Simulation summary

Crystal & Symmetry & Case & Theory & Remark & Result & experimental value \\
\hline
AlZnScO$_{4}$ & R3m, no. 160 & (11-20)-oriented surface, slab thickness = 4.8 Å & GGA-PBE & - & ionization potential 5.64 eV & - \\
titanium & Fm-3m, no. 225 & - & GGA-PBEsol & - & electronic density of states near the Fermi level (within about 0.4 eV) 1.628 states/eV per atom & - \\
NbTaTi$_{2}$O$_{8}$ & C222, no. 21 & - & MACE-MPA-0 (machine-learned potential) & doubtful: the cell and its end members may not have kept one structure & alloy formation enthalpy from the I-4m2 parent compounds TiTaO$_{4}$ and TiNbO$_{4}$ -4.536 meV atom⁻¹ & - \\
MoPAs & Cmc2$_{1}$, no. 36 & - & LDA & - & electronic density of states near the Fermi level (within about 0.2 eV) 0.181 states/eV per atom & - \\
GaAlN2 & Cm & (010) surface, 6.3 Å film & PBE+D3 & doubtful: it includes the strain energy of another functional's geometry & surface energy γ 2.27 J/m^2 & - \\
Ga2NAs & R3m & (11-20) surface, 3.6 Å film & GGA-PBEsol & - & average distance from each atom to its closest neighbor 2.007 angstrom; z$_{max}$ − z$_{min}$ of the slab's atomic positions 2.723 angstrom; minimum interatomic distance 1.851 angstrom & - \\
W$_{4}$GeSi$_{7}$ & Amm2, no. 38 & Zn replacing Si (site 1 of 5), 1 out of 21 & MACE-MPA-0 (machine-learned potential) & - & substitution energy E$_{sub}$ 1.22 eV & - \\
Cu$_{2}$Au & P-3m1, no. 164 & (11-20)-oriented surface, slab thickness = 6.8 Å & LDA & - & electronic density of states near the Fermi level (within about 0.2 eV) 0.280 states/eV per atom & - \\
CrWN$_{2}$ & P3m1, no. 156 & - & WC & doubtful: it includes the strain energy of another functional's geometry & enthalpy of formation -0.50 eV atom⁻¹ & - \\
Li4AlGa3C4 & P-43m & - & r2SCAN+D3(BJ) & - & enthalpy of formation -0.04 eV atom⁻¹ & - \\
iron & - & (111)-oriented slab, ~8 Å thick & PW91 & - & magnetization M 2.44 Bohr magnetons per atom & - \\
niobium(V) oxide & Pmmn, no. 59 & (010)-oriented surface, slab thickness = 19.3 Å & r2SCAN+rVV10 & - & CBM depth below vacuum 4.48 eV & Nb2O5 (phase not stated): electron affinity = 4.33 eV \\